| Compound | Symmetry | Theory | Result |
|---|---|---|---|
| orthorhombic Mg2La3Zn | Cmmm | optB88-vdW | DOS within ~0.2 eV of EF 1.032 states/eV per atom |
| MnPbAl2 | I4/mmm | HISS | DOS within ~0.2 eV of EF 0.382 states/eV per atom; spin polarisation near the Fermi level -8.84 %; maximum local spin moment 4.545 μB |